DFT results

- α-Al2O3 (R-3c, No. 167), La dopant on an Al site, net spin moment: 1 μB for charge +1, 0 μB for charge 0: hybrid DFT (HSE06) (remark: such values missed their lab check) ΔE_rel at q = +1, initial geometry q = 0 0.91 eV, Huang–Rhys factor S for relaxation in charge state +1 from the geometry of charge state 0 16, energy of the effective phonon mode at charge +1, 1D configuration coordinate for the +1/0 transition 44 meV, ΔE_rel at q = 0, initial geometry q = +1 1.65 eV, Huang–Rhys factor S for relaxation in charge state 0 from the geometry of charge state +1 27, energy of the effective phonon mode at charge 0, 1D configuration coordinate for the +1/0 transition 55 meV
- ordered Hf0.5Zr0.5O2 (Pc, No. 7), Y dopant on a Zr site, net spin moment: 1 μB for charge 0, 0 μB for charge -1: HISS (remark: the same atoms are lower as another defect; such values missed their lab check) ΔE_rel at q = 0, initial geometry q = -1 1.26 eV, Huang–Rhys factor S for relaxation in charge state 0 from the geometry of charge state -1 38, energy of the effective phonon mode at charge 0, 1D configuration coordinate for the 0/-1 transition 28 meV, ΔE_rel at q = -1, initial geometry q = 0 1.43 eV, Huang–Rhys factor S for relaxation in charge state -1 from the geometry of charge state 0 41, energy of the effective phonon mode at charge -1, 1D configuration coordinate for the 0/-1 transition 30 meV